- neutral Ru atom interacting with a neutral Pb atom in vacuum, lowest-energy electronic solution found, vs. two non-interacting atoms: scalar-relativistic CCSD(T) (remark: not checked against measurements) energy relative to the separated atoms at R = 0.5 Å 4074.9 eV, energy relative to the separated atoms at R = 0.6 Å 2262.6 eV, energy relative to the separated atoms at R = 0.7 Å 1311.2 eV, energy relative to the separated atoms at R = 0.8 Å 774.6 eV, energy relative to the separated atoms at R = 0.9 Å 473.7 eV, energy relative to the separated atoms at R = 1 Å 300.7 eV